Simulation summary

PBEsol predicts that RbAg3TeSe (P3m1) has a largest normal-mode wavenumber at the simulation cell's Brillouin-zone center of 253.4 cm^-1, a harmonic mean of the directional hole effective masses of 0.477 m₀, a VRH shear modulus G of 8.05 GPa, an E_VRH of 20.09 GPa, an elastic stiffness c11 of 34.51 GPa and an elastic stiffness c12 of 11.78 GPa.
r2SCAN predicts that OsSb4 (C222_1) (remark: doubtful) has a harmonic mean of the directional hole effective masses of 0.665 m₀.